Simulation summary

According to Boltzmann equation in r²SCAN, with La's mass set to 232, LaFe3IrSb12 (#148) (temperature: 300, mass of: La, mass: 232.0) has a wave-like tunneling fraction of the lattice thermal conductivity at 300 K from the Boltzmann transport equation in r2SCAN with the mass of one element altered of 5.62 %, a four-phonon scattering fraction for heat-carrying modes at 300 K from the Boltzmann transport equation with r2SCAN and an altered atomic mass for one element of 6.1 %, a phonon mean free path at 50% cumulative lattice thermal conductivity at 300 K (BTE, r2SCAN, one element's mass changed) of 23.5 nm, a r2SCAN phonon thermal conductivity in the a direction at 300 K from Boltzmann transport theory with one element's mass artificially altered of 2.74 W/(m K), a r2SCAN lattice thermal conductivity κ_lat in the b direction at 300 K from the Boltzmann transport equation with one element's mass altered of 2.74 W/(m K) and a r²SCAN Boltzmann transport lattice thermal conductivity κ_lat along c at 300 K with an artificial mass for one element of 2.81 W/(m K).
According to Boltzmann equation in r²SCAN, with Bi's mass set to 27, Bi2Al4O9 (Pbam) (temperature: 300, mass of: Bi, mass: 27.0) has a wave-like tunneling fraction of the lattice thermal conductivity at 300 K from the Boltzmann transport equation in r2SCAN with the mass of one element altered of 5.89 %, a four-phonon scattering fraction for heat-carrying modes at 300 K from the Boltzmann transport equation with r2SCAN and an altered atomic mass for one element of 6.4 %, a phonon mean free path at 50% cumulative lattice thermal conductivity at 300 K (BTE, r2SCAN, one element's mass changed) of 64.8 nm, a r2SCAN phonon thermal conductivity in the a direction at 300 K from Boltzmann transport theory with one element's mass artificially altered of 9.67 W/(m K), a r2SCAN lattice thermal conductivity κ_lat in the b direction at 300 K from the Boltzmann transport equation with one element's mass altered of 11.04 W/(m K) and a r²SCAN Boltzmann transport lattice thermal conductivity κ_lat along c at 300 K with an artificial mass for one element of 13.98 W/(m K).
According to Boltzmann equation in r²SCAN, with Pt's mass set to 70, PtGa2O5 (#12) (temperature: 300, mass of: Pt, mass: 70.0) has a wave-like tunneling fraction of the lattice thermal conductivity at 300 K from the Boltzmann transport equation in r2SCAN with the mass of one element altered of 1.88 %, a four-phonon scattering fraction for heat-carrying modes at 300 K from the Boltzmann transport equation with r2SCAN and an altered atomic mass for one element of 5.1 %, a phonon mean free path at 50% cumulative lattice thermal conductivity at 300 K (BTE, r2SCAN, one element's mass changed) of 60.5 nm, a r2SCAN phonon thermal conductivity in the a direction at 300 K from Boltzmann transport theory with one element's mass artificially altered of 8.13 W/(m K), a r2SCAN lattice thermal conductivity κ_lat in the b direction at 300 K from the Boltzmann transport equation with one element's mass altered of 27.60 W/(m K) and a r²SCAN Boltzmann transport lattice thermal conductivity κ_lat along c at 300 K with an artificial mass for one element of 13.81 W/(m K).
At the Boltzmann equation in r²SCAN+rVV10, with Sn's mass set to 195.1 level, Pr2Sn2O7 (#227) (temperature: 300, mass of: Sn, mass: 195.1) shows a wave-like tunneling fraction of the lattice thermal conductivity at 300 K from the Boltzmann transport equation in r2SCAN with the mass of one element altered of 6.00 %, a four-phonon scattering fraction for heat-carrying modes at 300 K from the Boltzmann transport equation with r2SCAN and an altered atomic mass for one element of 6.0 %, a phonon mean free path at 50% cumulative lattice thermal conductivity at 300 K (BTE, r2SCAN, one element's mass changed) of 81.4 nm, a r2SCAN phonon thermal conductivity in the a direction at 300 K from Boltzmann transport theory with one element's mass artificially altered of 7.43 W/(m K), a r2SCAN lattice thermal conductivity κ_lat in the b direction at 300 K from the Boltzmann transport equation with one element's mass altered of 7.43 W/(m K) and a r²SCAN Boltzmann transport lattice thermal conductivity κ_lat along c at 300 K with an artificial mass for one element of 7.43 W/(m K).
According to Boltzmann equation in r²SCAN, with Ag's mass set to 63.5, CuAgP4 (P21) (temperature: 300, mass of: Ag, mass: 63.5) has a wave-like tunneling fraction of the lattice thermal conductivity at 300 K from the Boltzmann transport equation in r2SCAN with the mass of one element altered of 19.00 %, a four-phonon scattering fraction for heat-carrying modes at 300 K from the Boltzmann transport equation with r2SCAN and an altered atomic mass for one element of 26.0 %, a phonon mean free path at 50% cumulative lattice thermal conductivity at 300 K (BTE, r2SCAN, one element's mass changed) of 6.3 nm, a r2SCAN phonon thermal conductivity in the a direction at 300 K from Boltzmann transport theory with one element's mass artificially altered of 0.73 W/(m K), a r2SCAN lattice thermal conductivity κ_lat in the b direction at 300 K from the Boltzmann transport equation with one element's mass altered of 0.94 W/(m K) and a r²SCAN Boltzmann transport lattice thermal conductivity κ_lat along c at 300 K with an artificial mass for one element of 1.22 W/(m K).
At the Boltzmann equation in r²SCAN, with P's mass set to 14.8 level, AlC2P (#122) (temperature: 300, grain: 20, mass of: P, mass: 14.8) shows a wave-like tunneling fraction of the lattice thermal conductivity at 300 K from the Boltzmann transport equation in r2SCAN with the mass of one element altered of 0.16 %, a four-phonon scattering fraction for heat-carrying modes at 300 K from the Boltzmann transport equation with r2SCAN and an altered atomic mass for one element of 1.4 %, a phonon mean free path at 50% cumulative lattice thermal conductivity at 300 K (BTE, r2SCAN, one element's mass changed) of 411.5 nm, a r2SCAN phonon thermal conductivity in the a direction at 300 K from Boltzmann transport theory with one element's mass artificially altered of 206.44 W/(m K), a r2SCAN lattice thermal conductivity κ_lat in the b direction at 300 K from the Boltzmann transport equation with one element's mass altered of 206.44 W/(m K) and a r²SCAN Boltzmann transport lattice thermal conductivity κ_lat along c at 300 K with an artificial mass for one element of 202.32 W/(m K).
According to Boltzmann equation in r²SCAN, with V's mass set to 180.9, sulvanite-type Cu3VTe4 (temperature: 300, mass of: V, mass: 180.9) has a wave-like tunneling fraction of the lattice thermal conductivity at 300 K from the Boltzmann transport equation in r2SCAN with the mass of one element altered of 0.82 %, a four-phonon scattering fraction for heat-carrying modes at 300 K from the Boltzmann transport equation with r2SCAN and an altered atomic mass for one element of 9.0 %, a phonon mean free path at 50% cumulative lattice thermal conductivity at 300 K (BTE, r2SCAN, one element's mass changed) of 107.9 nm, a r2SCAN phonon thermal conductivity in the a direction at 300 K from Boltzmann transport theory with one element's mass artificially altered of 5.81 W/(m K), a r2SCAN lattice thermal conductivity κ_lat in the b direction at 300 K from the Boltzmann transport equation with one element's mass altered of 5.81 W/(m K) and a r²SCAN Boltzmann transport lattice thermal conductivity κ_lat along c at 300 K with an artificial mass for one element of 5.81 W/(m K).
At the Boltzmann equation in r²SCAN, with Cu's mass set to 107.9 level, AgCuMgGeTe4 (#82) (temperature: 300, mass of: Cu, mass: 107.9) shows a wave-like tunneling fraction of the lattice thermal conductivity at 300 K from the Boltzmann transport equation in r2SCAN with the mass of one element altered of 3.04 %, a four-phonon scattering fraction for heat-carrying modes at 300 K from the Boltzmann transport equation with r2SCAN and an altered atomic mass for one element of 17.5 %, a phonon mean free path at 50% cumulative lattice thermal conductivity at 300 K (BTE, r2SCAN, one element's mass changed) of 96.9 nm, a r2SCAN phonon thermal conductivity in the a direction at 300 K from Boltzmann transport theory with one element's mass artificially altered of 2.16 W/(m K), a r2SCAN lattice thermal conductivity κ_lat in the b direction at 300 K from the Boltzmann transport equation with one element's mass altered of 2.16 W/(m K) and a r²SCAN Boltzmann transport lattice thermal conductivity κ_lat along c at 300 K with an artificial mass for one element of 2.09 W/(m K).
At the Boltzmann equation in r²SCAN, with Pt's mass set to 75 level, CaPt3O6 (Cmmm) (temperature: 300, mass of: Pt, mass: 75.0) shows a wave-like tunneling fraction of the lattice thermal conductivity at 300 K from the Boltzmann transport equation in r2SCAN with the mass of one element altered of 0.55 %, a four-phonon scattering fraction for heat-carrying modes at 300 K from the Boltzmann transport equation with r2SCAN and an altered atomic mass for one element of 4.5 %, a phonon mean free path at 50% cumulative lattice thermal conductivity at 300 K (BTE, r2SCAN, one element's mass changed) of 158.7 nm, a r2SCAN phonon thermal conductivity in the a direction at 300 K from Boltzmann transport theory with one element's mass artificially altered of 42.13 W/(m K), a r2SCAN lattice thermal conductivity κ_lat in the b direction at 300 K from the Boltzmann transport equation with one element's mass altered of 38.12 W/(m K) and a r²SCAN Boltzmann transport lattice thermal conductivity κ_lat along c at 300 K with an artificial mass for one element of 52.21 W/(m K).
At the Boltzmann equation in r²SCAN, with Be's mass set to 37.2 level, Be2SeS (#115) (temperature: 300, mass of: Be, mass: 37.2) shows a wave-like tunneling fraction of the lattice thermal conductivity at 300 K from the Boltzmann transport equation in r2SCAN with the mass of one element altered of 0.18 %, a four-phonon scattering fraction for heat-carrying modes at 300 K from the Boltzmann transport equation with r2SCAN and an altered atomic mass for one element of 5.5 %, a phonon mean free path at 50% cumulative lattice thermal conductivity at 300 K (BTE, r2SCAN, one element's mass changed) of 134.8 nm, a r2SCAN phonon thermal conductivity in the a direction at 300 K from Boltzmann transport theory with one element's mass artificially altered of 44.90 W/(m K), a r2SCAN lattice thermal conductivity κ_lat in the b direction at 300 K from the Boltzmann transport equation with one element's mass altered of 44.90 W/(m K) and a r²SCAN Boltzmann transport lattice thermal conductivity κ_lat along c at 300 K with an artificial mass for one element of 35.90 W/(m K).
At the Boltzmann equation in r²SCAN, with Zn's mass set to 9 level, ZnBeTe2 (#122) (temperature: 300, mass of: Zn, mass: 9.0) shows a wave-like tunneling fraction of the lattice thermal conductivity at 300 K from the Boltzmann transport equation in r2SCAN with the mass of one element altered of 1.02 %, a four-phonon scattering fraction for heat-carrying modes at 300 K from the Boltzmann transport equation with r2SCAN and an altered atomic mass for one element of 10.0 %, a phonon mean free path at 50% cumulative lattice thermal conductivity at 300 K (BTE, r2SCAN, one element's mass changed) of 151.5 nm, a r2SCAN phonon thermal conductivity in the a direction at 300 K from Boltzmann transport theory with one element's mass artificially altered of 34.71 W/(m K), a r2SCAN lattice thermal conductivity κ_lat in the b direction at 300 K from the Boltzmann transport equation with one element's mass altered of 34.71 W/(m K) and a r²SCAN Boltzmann transport lattice thermal conductivity κ_lat along c at 300 K with an artificial mass for one element of 31.91 W/(m K).
According to Boltzmann equation in r²SCAN, with Nd's mass set to 114.8, Nd6WO12 (#148) (temperature: 300, mass of: Nd, mass: 114.8) has a wave-like tunneling fraction of the lattice thermal conductivity at 300 K from the Boltzmann transport equation in r2SCAN with the mass of one element altered of 11.23 %, a four-phonon scattering fraction for heat-carrying modes at 300 K from the Boltzmann transport equation with r2SCAN and an altered atomic mass for one element of 6.4 %, a phonon mean free path at 50% cumulative lattice thermal conductivity at 300 K (BTE, r2SCAN, one element's mass changed) of 37.3 nm, a r2SCAN phonon thermal conductivity in the a direction at 300 K from Boltzmann transport theory with one element's mass artificially altered of 3.73 W/(m K), a r2SCAN lattice thermal conductivity κ_lat in the b direction at 300 K from the Boltzmann transport equation with one element's mass altered of 3.73 W/(m K) and a r²SCAN Boltzmann transport lattice thermal conductivity κ_lat along c at 300 K with an artificial mass for one element of 4.85 W/(m K).
According to Boltzmann equation in r²SCAN, with Nb's mass set to 58.9, LiNbO2 (P63/mmc) (temperature: 300, mass of: Nb, mass: 58.9) has a wave-like tunneling fraction of the lattice thermal conductivity at 300 K from the Boltzmann transport equation in r2SCAN with the mass of one element altered of 1.00 %, a four-phonon scattering fraction for heat-carrying modes at 300 K from the Boltzmann transport equation with r2SCAN and an altered atomic mass for one element of 24.0 %, a phonon mean free path at 50% cumulative lattice thermal conductivity at 300 K (BTE, r2SCAN, one element's mass changed) of 16.4 nm, a r2SCAN phonon thermal conductivity in the a direction at 300 K from Boltzmann transport theory with one element's mass artificially altered of 24.19 W/(m K), a r2SCAN lattice thermal conductivity κ_lat in the b direction at 300 K from the Boltzmann transport equation with one element's mass altered of 24.19 W/(m K) and a r²SCAN Boltzmann transport lattice thermal conductivity κ_lat along c at 300 K with an artificial mass for one element of 5.83 W/(m K).
At the Boltzmann equation in r²SCAN, with S's mass set to 79 level, Ba3V2S8 (I-43d) (temperature: 300, mass of: S, mass: 79.0) shows a wave-like tunneling fraction of the lattice thermal conductivity at 300 K from the Boltzmann transport equation in r2SCAN with the mass of one element altered of 59.06 %, a four-phonon scattering fraction for heat-carrying modes at 300 K from the Boltzmann transport equation with r2SCAN and an altered atomic mass for one element of 14.2 %, a phonon mean free path at 50% cumulative lattice thermal conductivity at 300 K (BTE, r2SCAN, one element's mass changed) of 5.8 nm, a r2SCAN phonon thermal conductivity in the a direction at 300 K from Boltzmann transport theory with one element's mass artificially altered of 0.35 W/(m K), a r2SCAN lattice thermal conductivity κ_lat in the b direction at 300 K from the Boltzmann transport equation with one element's mass altered of 0.35 W/(m K) and a r²SCAN Boltzmann transport lattice thermal conductivity κ_lat along c at 300 K with an artificial mass for one element of 0.35 W/(m K).
At the Boltzmann equation in r²SCAN, with Si's mass set to 72.6 level, chalcopyrite-type BeSiP2 (temperature: 300, mass of: Si, mass: 72.6) shows a wave-like tunneling fraction of the lattice thermal conductivity at 300 K from the Boltzmann transport equation in r2SCAN with the mass of one element altered of 0.26 %, a four-phonon scattering fraction for heat-carrying modes at 300 K from the Boltzmann transport equation with r2SCAN and an altered atomic mass for one element of 5.6 %, a phonon mean free path at 50% cumulative lattice thermal conductivity at 300 K (BTE, r2SCAN, one element's mass changed) of 540.4 nm, a r2SCAN phonon thermal conductivity in the a direction at 300 K from Boltzmann transport theory with one element's mass artificially altered of 84.19 W/(m K), a r2SCAN lattice thermal conductivity κ_lat in the b direction at 300 K from the Boltzmann transport equation with one element's mass altered of 84.19 W/(m K) and a r²SCAN Boltzmann transport lattice thermal conductivity κ_lat along c at 300 K with an artificial mass for one element of 92.19 W/(m K).
According to Boltzmann equation in r²SCAN, with Ba's mass set to 300, BaZn2N2 (#141) (temperature: 300, mass of: Ba, mass: 300.0) has a wave-like tunneling fraction of the lattice thermal conductivity at 300 K from the Boltzmann transport equation in r2SCAN with the mass of one element altered of 7.80 %, a four-phonon scattering fraction for heat-carrying modes at 300 K from the Boltzmann transport equation with r2SCAN and an altered atomic mass for one element of 12.8 %, a phonon mean free path at 50% cumulative lattice thermal conductivity at 300 K (BTE, r2SCAN, one element's mass changed) of 14.8 nm, a r2SCAN phonon thermal conductivity in the a direction at 300 K from Boltzmann transport theory with one element's mass artificially altered of 4.67 W/(m K), a r2SCAN lattice thermal conductivity κ_lat in the b direction at 300 K from the Boltzmann transport equation with one element's mass altered of 4.67 W/(m K) and a r²SCAN Boltzmann transport lattice thermal conductivity κ_lat along c at 300 K with an artificial mass for one element of 1.77 W/(m K).